[r2SCAN+U shifted to the HSE06 gap] Sc2VO5 (C2): refractive index at long wavelengths = 2.17, electronic permittivity = 4.69, refractive index at 589 nm = 2.26, birefringence at long wavelengths = 0.084, birefringence at 589 nm = 0.118, onset of direct absorption at 1 per μm = 2.39 eV
[r2SCAN+rVV10] Sr₅GeBi₂ (Pnma): quadrupole coupling size (Bi) = 112 MHz, highest NQR line (Bi) = 17.4 MHz
[r2SCAN+rVV10] Tl₂Cu(SeO₃)₂ (C2/m): distance to the next valence band of its spin = 0.36 eV
[r2SCAN+rVV10 shifted to the HSE06 gap] Ba₂CaSe₃ (Fddd): refractive index at long wavelengths = 2.22, electronic permittivity = 4.95, refractive index at 589 nm = 2.35, birefringence at long wavelengths = 0.005, birefringence at 589 nm = 0.008, onset of direct absorption at 1 per μm = 3.06 eV
[DFT (r2SCAN)] CsNaCd₃O₄ (Cm): volume = 17.5 Å³ per atom
[r2SCAN+rVV10] C₁₂H₁₃BF₂O₄ (P-1): field gradient Vzz (B) = 0.53 ×10²¹ V/m², field gradient's asymmetry (B) = 0.08, quadrupole coupling size (B) = 0.524 MHz, highest NQR line (B) = 0.262 MHz
[DFT (r2SCAN)] Ba2MgPd4Sb3 (P-4m2): interband ε2 (0.5 eV) = 53, interband ε2 (0.75 eV) = 26, interband ε2 (1 eV) = 19, interband ε2 (1.25 eV) = 17, interband ε2 (1.5 eV) = 18, interband ε2 (2 eV) = 8.6
[DFT (r2SCAN)] ThTl (Pbcm): states at the Fermi level per eV per atom of its element (Th 6d) = 0.92, states at the Fermi level per eV per atom of its element (Th 5f) = 0.27, states at the Fermi level per eV per atom of its element (Tl 6s) = 0.015, states at the Fermi level per eV per atom of its element (Tl 6p) = 0.38
[r2SCAN+rVV10] N₄I (Pna2₁): mean Bader basin volume (N) = 19.3 Å³, mean Bader basin volume (I) = 47.4 Å³
[r2SCAN+rVV10] CuScTe₂ (P-42₁m): distance to the next valence band = 0.00 eV
[DFT (r2SCAN)] LaRhPtGe₂ (P4/nmm): bulk modulus = 140 GPa
[r2SCAN+rVV10] C₈H₄Cu₃N₇ (C2/c): mean electron mass = 22.00 electron masses